Simulation summary

formula & space group & theory & remark & result \\
\hline
magnesium mercury cadmium telluride MgHgCd$_{2}$Te$_{4}$ & Cm, monoclinic & DFT-LDA & - & hole effective mass (harmonic mean over directions) 0.183 mₑ \\
Sr4SbPBr2 & I-4m2 & GGA-PBEsol & doubtful & total (electronic + ionic) dielectric constant 14.9 \\
Cr-Rh-Sn compound CrRh$_{2}$Sn & I4/mmm, tetragonal & HSE & - & electronic DOS in a window of about ±0.4 eV centered on the Fermi energy 0.313 states/eV per atom; maximum local spin moment 3.503 μ_B \\
molybdenum vanadium sulfide MoVS$_{4}$ & P$\bar{6}$m2, hexagonal & rVV10 & without LO-TO splitting & highest phonon wavenumber at q = 0 (without LO–TO splitting) 437 cm⁻¹ \\
indium gallium gold oxide In$_{2}$GaAuO$_{6}$ & P$\bar{1}$, triclinic & HSE & - & bulk modulus 176 GPa \\
Zr4AuIn3 & P4/mmm & GGA-PBEsol & - & c$_{33}$ 161.2 GPa; c$_{44}$ 87.08 GPa; Poisson's ratio (Voigt–Reuss–Hill average) 0.293; v$_{L}$ (polycrystal) 4.493 km/s; polycrystalline shear wave velocity 2.430 km/s; Debye temperature derived from elastic moduli 294.4 K \\
Pb$_{2}$GaAlZn$_{4}$Ba$_{2}$ & Amm2, orthorhombic & r²SCAN & - & formation enthalpy -0.35 eV/atom \\
Zn2Cd2OTe3 & C2 & GGA-PBEsol & - & frequency of the lowest Γ-point optical mode (negative values denote imaginary frequencies) 43.20 cm⁻¹ \\